{"compound": "CdTiSi2O7", "space_group": "C2", "method": "HSE06", "remark": "doubtful", "electron effective mass [m_0]": 2.16}